DFT results

* MeSH adsorbed on bare α-MoO3(010), coverage 0.77 per nm², intact: r2SCAN+rVV10 (remark: the gap nearly closes, so it's sensitive to the cell and method) closest-contact distance between adsorbate S and surface O atoms not bonded to each other 3.18 angstrom, largest Δd(S-C) on adsorption -0.002 angstrom, largest Δd(C-H) on adsorption 0.001 angstrom, largest Δd(S-H) on adsorption 0.000 angstrom